Computed values

compound & system & method & remark & net spin on all the N atoms [electrons] & net spin on all the P atoms [electrons] & net spin on all the Si atoms [electrons] \\
\hline
β-Si$_3$N$_4$ & phosphorus atom occupying a silicon lattice site adjacent to a vacant nitrogen site, charge -3, spin 1/2, on the N site with 3 Si at a mean 1.74 Å, about Cs symmetry & DD-PBE0 on HSE06 geometries & its atoms moved far from the named sites & 0.32 & 0.56 & 0.13 \\